Calculated properties

formula & space group & case & method & remark & result \\
\hline
amorphous In-Ga-Zn oxide (In:Ga:Zn = 3:1:2) & - & O atom (neighbours In at 2.09 Å (which has 6 O), Zn at 2.15 Å (5 O), In at 2.21 Å (6 O), In at 2.29 Å (6 O)), defect-free, quenched sample 7, 1 eV broadening, energy scale calibrated to ZnO's measured peak & r2SCAN with half a core hole & not checked against measurements; a learned potential made the glass & maximum cross-section σ$_{max}$ of the 1st of 3 O K-edge absorption peaks 1.14 Mb; O K-edge XAS peak cross-section (peak 2 of 3) 0.96 Mb; O K-edge absorption cross section at the 3rd of 3 peaks 0.80 Mb \\
H diffusion along the fcc-Rh (001) Σ5 twist grain boundary & - & - & r²SCAN & this method missed its lab check & total activation energy for diffusion along [310] 0.25 eV; total activation energy for diffusion along [-130] 0.26 eV; activation energy difference relative to bulk diffusion, along the easiest direction -0.12 eV; difference between grain-boundary and bulk activation energies plus segregation energy (lowest-barrier direction) -0.42 eV \\
RuO2 & P42/mnm & S trapped at a vacancy of O, S next to 3 Ru and 1 O & r2SCAN+rVV10 on rescaled r2SCAN geometries & not checked against measurements; run without spin, though r2SCAN would give the crystal moments & interstitial S–vacancy binding energy without zero-point correction (positive = attractive) 4.61 eV; E$_b$(S–vacancy) for interstitial S (positive = bound, incl. r²SCAN ZPE) 4.65 eV \\
bare (111)-oriented aluminum surface & - & ordered monolayer of the phosphonic acid C6H2F5O3P (R-PO(OH)2 → RPO3H* + ½ H2, R = pentafluorophenyl), 4.15 × 10¹⁴ molecules/cm², 2 per cell & r2SCAN+rVV10 on rev-vdW-DF2 geometries & not checked against measurements; a thicker slab binds a little more weakly & per-molecule reaction energy ΔE$_r$ (from the uncoated surface and gaseous reactant, ΔE$_r$ < 0 favorable) -2.89 eV \\
O at the Σ11 (113)[1-10] symmetric tilt grain boundary in fcc Ag & - & one solute atom per 0.70 nm² & r²SCAN & not checked against measurements & solute energy at the most stable free-surface site on either side of the fracture, relative to interstitial solution in bulk Ag (negative = segregates) -0.88 eV \\
vacuum-separated ZrO$_2$ (010) slab containing 6 cation planes and constructed from the nonpolar orthorhombic structure (space group Pbcn) & - & orientation given for a 5.0 × 5.6 × 5.2 Å bulk cell, each surface carrying 2 adsorbed H$_2$O per 26 Å² & r2SCAN+rVV10 & this method missed its lab check; the Pbcn crystal isn't quite a minimum; the bare film is only metastable; it may have no barrier to the lower form; only metastable & ΔE$_{ads}$ per H$_2$O vs. the bare slab (exothermic if negative) -2.329 eV \\
Ru growth on Ru(10-11) by thermal ALD with alternating pulses of Ru(DMPD)2 and O$_2$ & - & doses: 10 Pa for 2 s then 100 Pa for 10 s, with 5 s purges, dmpd: 2,4-dimethylpentadienyl & a mean-field microkinetic model on r2SCAN+rVV10//rev-vdW-DF2 (worse than guessing on published processes) & this model missed its lab check; the model has no sink for the precursor's carbon, so any that stays limits growth; saturation is unsure, as dense layers rebuild the surface; no growth of Ru, with solid RuO2 favoured; that may be false, as this functional puts deposition too far uphill & net per-cycle Ru growth at 100 °C 0.00 atoms/nm² \\
a regular Ga-O bond near the interface of amorphous SiO2 on β-Ga2O3(-201) & - & 0.0 Å into the β-Ga2O3 from interface 1, total charge 0, reaction: Ga-O + HF → Ga-F + H-O & r²SCAN & one path at one site in one model; may include a change elsewhere in the stack; not checked against measurements & IS energy referenced to the separated reactants, neutral site and gas-phase HF 0.03 eV; energy of the reaction-path end point relative to the neutral site and HF at infinite separation 0.15 eV \\
gaseous VEt3(OH)⁺ & - & singlet, cation of: triethyl(hydroxo)vanadium & ωB97X-D3(BJ) & - & shortest V–C bond length (central atom to ligand) 1.947 Å; maximum V–C distance (central atom to ligand) 1.966 Å; V–O separation 1.683 Å; smallest angle between two V–C bonds at the same V atom 113 °; largest ∠C–V–C 115 °; minimum bond angle θ(C–V–O) 104 ° \\
GaF3(01-12) at its sixfold site & - & reaction Ga(Me2amd)3* → Ga vacancy + Ga(Me2amd)3(g) (Me2amd = N,N'-dimethylacetamidinate) at a top Ga atom (originally bonded to 6 F), 2.01 nm² cell & ωB97M-V//r2SCAN+rVV10 & not checked against measurements; a state may be metastable & energy required for desorption of the etch product 4.85 eV \\
AlH$_3$Cl* → AlH$_3$* + Cl* on Al/Ru-terminated RuAl(110) & - & - & r2SCAN+rVV10//rev-vdW-DF2 & the same calculation in rev-vdW-DF2 missed its lab check; the saddle is mainly another motion than the bond's breaking; the slab's lower magnetic state isn't used & activation energy (E$_a$) relative to the adsorbed reactant state 0.33 eV \\
clean Au(111) surface after uptake of 13.7 F atoms/nm² & - & removal of one surface atom as AuF3(g), lateral cell area of 0.87 nm² & RPBE//r2SCAN+rVV10 & not checked against measurements; a rebuilt layer, which a real surface needn't reach; an upper bound & ΔE$_{rem}$ (minimum over sites found, any ligands supplied by the surface) 1.25 eV \\
vacuum-separated Hf$_{0.5}$Zr$_{0.5}$O$_2$ (101) slab containing 8 cation planes and constructed from the nonpolar orthorhombic structure (space group Pbcn) & - & indices defined for lattice constants 4.9, 5.7, 5.2 Å, hafnium and zirconium occupying alternate planes, double-sided adsorption with 3 H$_2$O per side in a 41 Å² cell & r2SCAN+rVV10 & not checked against measurements & tensile (+) or compressive (−) surface stress along the cell's 5.69 Å axis 0.58 N/m; tension-positive surface stress at right angles to the cell's 5.69 Å side 0.30 N/m; magnitude of the surface stress f$_{xy}$ (x along the 5.69 Å cell edge) 0.36 N/m \\
Ga-Zn-O in the amorphous phase (Ga:Zn at. ratio 2:1) & - & Ga atom (bonded to 4 O; 4.00 Å from the defect) at an O vacancy holding two H (charge 0; as two H on metals; the missing O was bonded to 2 Ga and 2 Zn; nearest metals Ga at 2.2 Å, Ga at 2.4 Å, Zn at 2.5 Å, Zn at 2.6 Å and Ga at 3.6 Å) & r²SCAN & such values missed their lab check; a learned potential made the glass; the sign means little, as η is near 1 & ⁷¹Ga quadrupolar coupling constant C_Q 11.5 MHz; EFG asymmetry parameter η 0.97 \\
oxygen-doped 2H-MoSe$_2$ (P63/mmc) at a doping concentration of 2.0×10²¹ cm⁻³ (6.25% of Se sites) & - & periodically doped bulk layered solid, neutral dopants, cell held at the pristine r2SCAN+rVV10 size and shape, no spin-orbit interaction & LAK on r2SCAN+rVV10 geometries & not checked against measurements & VBM shift upon doping, with host-core alignment 0.164 eV; spectral weight retained by the valence band edge 83 %; fraction of the valence band edge state on oxygen 8.2 %; change in CBM energy due to doping, with the host atom cores as reference 0.102 eV; spectral weight retained by the conduction band edge 85 %; fraction of the conduction band edge state on oxygen 1.1 % \\
HfN & Fm-3m & Ar bound to the Hf vacancy, Ar with 6 N and 12 Hf neighbors, including vacancy formation, chemical potentials from gaseous Ar and pure Hf & PBEsol on rescaled r2SCAN geometries & not checked against measurements & solution energy without ZPE correction 7.65 eV; energy of dissolution (r2SCAN ZPVE included) 7.70 eV \\
amorphous In-Ga oxide (In:Ga = 2:1) & - & In atom (bonded to 6 O at 2.13 to 2.32 Å), defect-free, quenched sample 7 & HSE06 on r2SCAN geometries & such values missed their lab check, which had only other elements; a learned potential made the glass & ¹¹⁵In quadrupole coupling C_Q (eQV_zz/h) -196 MHz \\
fcc Cu Σ5(210)[001] STGB (Sc on a host site at the boundary) & - & 1 Sc per 0.14 nm² of GB, tension ⊥ GB, 0 K, fixed lateral cell, 30-site bicrystal, min. lateral size 3.6 Å, GB–GB distance 12 Å, ε = 0 at the clean bicrystal's length & r²SCAN & not fully relaxed & distance from the center of the largest void to the nearest nucleus at 30% strain 2.9 Å; maximum relative lateral slip of neighbor atoms at 30% strain 2.0 Å \\
gaseous ZnCl2(OMe2) & - & name: dichloro(dimethyl ether)zinc & CCSD(T)//ωB97X-D3(BJ) & not checked against measurements & first vertical ionization energy 10.84 eV; adiabatic ionisation potential (AIP) 10.14 eV; AEA (anion consists of loosely bound fragments) 0.48 eV; anion VDE (anion is a weakly bound complex of fragments) 2.56 eV \\
amorphous mixed oxide of indium, gallium and zinc in the atomic proportions 2:1:3 & - & Zn atom (bonded to 4 O; 3.94 Å from the defect) at an O vacancy with one H 3.6 Å away (charge -1; as H on metal; the missing O was bonded to 1 In, 2 Ga and 1 Zn; the metals nearest to the vacant site are Ga at 1.3 Å, In at 1.7 Å, Zn at 2.7 Å, Ga at 3.1 Å and Zn at 3.3 Å) & HSE06 on r2SCAN geometries & such values missed their lab check; a learned potential made the glass; metals trap two of the electrons, and in HSE06 such forms are almost never as stable as charge +1 & C_Q(⁶⁷Zn) 25.0 MHz \\
NbN & P-6m2 & vacancy-mediated zinc diffusion, on the N sublattice, in a pair with one N vacancy & PBEsol on r2SCAN geometries & not checked against measurements; activation energies built on it missed their lab check & migration barrier within the (001) plane 2.80 eV; upper bound on the barrier to 3D long-range migration, E$_m$ 5.34 eV; maximum saddle-point energy of the dopant-moving jumps, with the lowest dopant–vacancy pair as zero 0.96 eV \\
bare r-TiO$_2$(110) (rutile phase) & - & reacted hexafluoroacetylacetone (enol) (split into C5HF6O2 (on Ti) and H (on O)), surface concentration Γ = 0.87 nm⁻² & r2SCAN on r2SCAN+rVV10 geometries & other products may be lower & ΔE$_{vac}$ relative to the adsorbate-free surface -0.33 eV \\
a rearranged form of fluorinated α-Al2O3(1-102), with terminal F and bridging F, after replacing 4.9 O per nm² by 2 F each & - & 1.22 nm² cell & r2SCAN+rVV10 & a rebuilt layer, which a real surface needn't reach; from a provisional projection & average F–Al ICOHP of added F bonded to 2 Al -5.19 eV; ICOBI-derived mean bond order of F–Al bonds formed by added F having 2 Al in the first coordination shell 0.37 \\
distorted cubic TaN(100) without adsorbates & - & Cl atom (bonded to Ti, and to Ta of the surface; one of 4 alike) of intact adsorbed TiCl4, surface concentration Γ = 0.65 nm⁻² & r2SCAN ΔSCF on r2SCAN+rVV10 geometries & its lab check passed, but had no case like this; the thin slab distorts; the surface is metastable, as it has a lower form; the slab is probably too thin, so it may be 0.4 eV off & BE(Cl 2p3/2) relative to the Fermi edge with single-line experimental calibration 199.44 eV \\
OsSi & Pm-3m & freestanding 0.21-nm-thick (110)-oriented thin film, 1 monolayer, 300 K, transport along [1-10] & PBEsol on rescaled r2SCAN geometries & not checked against measurements & ballistic conductance per unit width 4.13 G₀/nm; ballistic conductance per unit cross-sectional area 1.54 ×10¹⁵ S/m²; ratio of ballistic conductance per cross-sectional area to that of the bulk 3.28; σ/σ$_{bulk}$ (same constant τ) 2.87; majority-spin fraction of the ballistic conductance 47 % \\
wurtzite GaN & - & fluorine-phosphorus pair (F$_\text{i}$–P$_\text{N}$), total magnetization (μB): 1 for q = 0, 0 for q = -1 & HISS & one charge is never the lowest (negative U); this method missed its lab check & charge-state transition level (0/-1) referenced to the VBM 1.48 eV; charge-state transition level (0/-1) under the CBM 2.58 eV \\
SiH$_3$CH$_3$(ads) → SiH$_2$CH$_3$(ads) + H(ads) on WSi$_2$(112) (tetragonal, Si termination, W precoverage 18.5 nm⁻²) & - & simulation cell of 1.24 nm² in the surface plane & rev-vdW-DF2 & this method missed its lab check on clean surfaces' barriers; the barrier may be far too high, as the path may not begin at the reactant's lowest pose; the layer is metastable; the barrier may be far too high, as the top wasn't joined to the reactant; no saddle, as the path falls straight to the products & top of the proposed energy profile, with the gas-phase reactant as the zero of energy -2.29 eV \\
Ta & Im-3m & kink in the step along [001] on the (110) surface, unreconstructed, from the vicinal (14 7 -1) surface with kinks 11.5 Å apart and terraces 7.0 Å wide, for the Ta atom with 9 neighbours within 3.41 Å & GGA-PBEsol & - & z − z$_{bulk}$ (z along the outward normal of the vicinal surface) -0.15 Å; average relative bond-length change Δd/d$_{bulk}$ -2.1 %; occupied d-band center relative to the Fermi level -1.58 eV \\
(110) MgF$_2$ surface & - & ligand transfer F* + In(CH3)3 → CH3* + InF(CH3)2, which hands CH3 to a top Mg atom (originally bonded to 5 F), lateral cell area of 1.58 nm² & HSE06-D3(BJ)//r2SCAN+rVV10 & r2SCAN+rVV10 missed its lab check on barriers; no saddle was found; the ligand ends on another atom & activation barrier relative to the adsorbed state 2.85 eV \\
W vacancy near the amorphous HfO$_2$/monolayer WS$_2$ interface & - & 3.1 Å into monolayer WS$_2$ from interface 2, site bonded to 6 S & HSE06+D3(BJ) & one site in one model; the carrier is trapped on other atoms nearby; this method missed its lab check & one third of the trace of the 183W hyperfine tensor A, atom with the most spin, charge state -2 -6.6 MHz \\
SiH$_2$I$_2$ adsorbed on Si-terminated CoSi$_2$(111) with 3.4 EtCp groups per nm² adsorbed beforehand & - & simulation cell of 1.49 nm² in the surface plane & r2SCAN+rVV10//rev-vdW-DF2 & the same calculation in rev-vdW-DF2 missed its lab check on clean surfaces; the layer has a lower arrangement that the search missed; the clean surface's cell may differ in width & ΔE$_{ads}$ relative to the clean surface (positive = weaker adsorption) 0.03 eV \\
4H-SiC(0001) passivated with one OH group per surface silicon & - & band of the bend of OH bonded to Si (mixed with the Si-O stretch of OH bonded to Si; motion of the slab's own bonds; 7 modes per cell) at the reacting site after the step O-H* + HfCl4 → O-HfCl3* + HCl, lateral cell size 1.0 nm² & r2SCAN+rVV10 & not checked against measurements; an idealized termination; the product may have lower forms & infrared intensity per cell for polarization perpendicular to the surface 83 km/mol \\